Computed values

Compound, Space group, System, Functional, Remark, Result
YScCu2O2S2, P4mm, -, DFT-PBEsol, -, lowest zone-center optical phonon frequency (negative if imaginary) 45.03 cm-1; mean electronic dielectric constant ε∞ 8.124; long-wavelength refractive index n∞ averaged over polarisation directions 2.850
GaAlSSe₂, "Cc, No. 9", -, MACE-MPA-0 (machine-learned potential), -, polycrystalline transverse sound velocity 1.702 km/s; Debye temperature (elastic) 186.4 K
potassium niobium bismuth oxide K₂NbBiO₆, "Fm-3m, No. 225", -, DFT-PBEsol, -, calculated smallest valence-to-conduction band gap at the same k-point 0.494 eV
ordered Ti₀.₅Zr₀.₅S₀.₅Se₁.₅, "P3m1, No. 156", -, DFT (LDA), -, formation enthalpy -1.1 eV/atom
Sn₂Al₂Si₂O₁₁, "P-1, No. 2", -, rVV10, -, mean Sn–neighbor distance (4 nearest neighbors) 1.966 angstrom
ordered InAs₀.₈Sb₀.₂, "R3m, No. 160", -, DFT-PBEsol, -, B0 52 GPa
cesium lithium titanium telluride Cs₂Li₂TiTe₄, "C222, No. 21", -, DFT-r2SCAN, -, hole effective mass mh* harmonically averaged over directions 0.755 m_e
Sr-La-Ru compound SrLaRu, "Cmcm, No. 63", -, DFT-PBEsol, -, DOS within ~0.2 eV of EF 1.209 states/eV per atom; polycrystalline shear modulus in the Voigt-Reuss-Hill approximation 12.46 GPa; isotropic Young's modulus in the Voigt–Reuss–Hill (VRH) scheme 33.15 GPa; νH 0.330; longitudinal sound velocity vl (polycrystalline) 2.876 km/s; polycrystalline transverse sound velocity 1.448 km/s
calcium hafnium nitride CaHfN₂, "I4₁/amd, No. 141", -, DFT-PBEsol, -, formation enthalpy -1.7 eV/atom
strontium iridium aluminum silicide SrIrAl₄Si₂, "P4/mmm, No. 123", -, DFT-HSE06, -, V/N 18 Å3/atom
yttrium nickel phosphide Y₂NiP, "Amm2, No. 38", -, optB88-vdW, doubtful: it includes the strain energy of another functional's geometry, formation enthalpy -1.0 eV/atom
GaAl3N4, R-3m, -1% biaxial strain in the (0001) plane, TM, -, V/N 8 Å3/atom